DFT results

Compound; Symmetry; System; Theory; Result
Y2Cu4AlGe3; C222; -; GGA-PBEsol; density of states within about 0.4 eV of the Fermi energy 0.315 states/eV per atom
In2SSn; I-42d; (110)-oriented surface, 6.6 Å slab; MS0; CBM depth below vacuum 4.13 eV